First-principles data

| crystal | case | method | remark | EB(Ti 2p3/2) (EF = 0, calibrated to one experimental line) [eV] |
|---|---|---|---|---|
| pristine TiN (100) facet | surface Ti atom (bonded to 5 N, and to O of the adsorbate; 0.1 Å above the adsorbate-free surface's top heavy atom; one of 2 alike) beside intact adsorbed SO2, adsorbate coverage of 0.86 per nm² | r²SCAN ΔSCF on r²SCAN+rVV10 geometries | its lab check passed, but had no case like this; its calibration, in a metal, may not carry over | 455.33 |